Calculated properties

r²SCAN+rVV10 run on I4/mmm In(001) on I4/mcm Ir3Si(001) finished: separation work = 3.42 J m⁻², minimum distance across the interface d_min = 2.72 angstrom, junction contact potential = -1.35 eV
r²SCAN+rVV10 run on film of PtSi(011) on NdTe(100) finished: separation work = 1.65 J m⁻², minimum distance across the interface d_min = 2.80 angstrom, junction contact potential = 1.96 eV
r²SCAN+rVV10 run on film of Na(100) on Co2MnGa(110), fit 3 finished: separation work = 1.25 J m⁻², minimum distance across the interface d_min = 2.84 angstrom, junction contact potential = -2.13 eV
r²SCAN+rVV10 with HSE06 band edges run on P-3m1 Hf2N2S(0001) on Fm-3m ZrO2(111) finished: valence band offset E_v(Hf2N2S) − E_v(ZrO2) = 1.76 eV, conduction band offset E_c(Hf2N2S) − E_c(ZrO2) = -1.48 eV
r²SCAN+rVV10 with HSE06 band edges run on tetragonal ZrO2(001)/Ca2Nb2O7(110) junction, fit 2 finished: valence band offset E_v(ZrO2) − E_v(Ca2Nb2O7) = -1.38 eV, conduction band offset E_c(ZrO2) − E_c(Ca2Nb2O7) = 1.39 eV
r²SCAN+rVV10 with HSE06 band edges run on NaCl(100)/Cu3VS4(100) junction finished: valence band offset E_v(NaCl) − E_v(Cu3VS4) = -2.60 eV, conduction band offset E_c(NaCl) − E_c(Cu3VS4) = 2.08 eV
r²SCAN+rVV10 with HSE06 band edges run on InGaAs2(100) [zincblende (110)]/CuInS2(101) junction finished: valence band offset E_v(InGaAs2) − E_v(CuInS2) = 0.340 eV, conduction band offset E_c(InGaAs2) − E_c(CuInS2) = -0.289 eV
r²SCAN+rVV10 run on film of bcc W(111) on Ca3Ti2O7(100) finished: minimum distance across the interface d_min = 1.95 angstrom, potential step due to the interface dipole = 2.64 eV
r²SCAN+rVV10 run on P42/mnm MgTa2O6(100) on P4mm BaTiO3(100) finished: separation work = 1.49 J m⁻², minimum distance across the interface d_min = 1.84 angstrom, potential step due to the interface dipole = 1.20 eV
r²SCAN+rVV10 with HSE06 band edges run on NbP(101) on CaMg2N2(0001) (remark: this method failed a lab check: a barrier's change between two metals on one substrate) finished: Schottky barrier height for electrons = 1.67 eV, Schottky barrier height for holes = 1.64 eV
r²SCAN+rVV10 with HSE06 band edges run on Fm-3m Pd(111) on P3121 GaPO4(0001) (remark: this method failed a lab check: a barrier's change between two metals on one substrate) finished: Schottky barrier height for electrons = 3.04 eV, Schottky barrier height for holes = 3.67 eV
r²SCAN+rVV10 run on film of NbAs(101) on CdTe(110) (remark: this method failed a lab check: work of separation) finished: separation work = 1.19 J m⁻²